formula	case	functional	remark	adsorption-induced change in the spin magnetic moment of the ferromagnetic slab [μB per molecule]
clean Ni(111)	ordered monolayer of the thiol C12H10S (R-SH → RS* + ½ H2, R = biphenyl-4-yl), 4.81 molecules/nm², 2 per cell	optB88-vdW on rev-vdW-DF2 geometries	not checked against measurements; uncertain by about 0.2 μB	-0.4